{"compound": "Co₃Al(11-20) surface", "space_group": "P-6m2, no. 187", "system": "3.8 Å slab", "method": "r²SCAN", "computed Eg [eV]": 0.00}
{"compound": "YAlSi", "space_group": "P-62m", "system": "(10-10) surface, 6.0 Å film", "method": "HSE06", "computed Eg [eV]": 0.00}
{"compound": "Ru₅Ir₄(1 0 0) surface", "space_group": "I4/mmm, no. 139", "system": "8.0 Å slab", "method": "HSE06", "computed Eg [eV]": 0.00}
{"compound": "CdI2-type nickel dioxide", "method": "BEEF-vdW", "computed Eg [eV]": 0.92}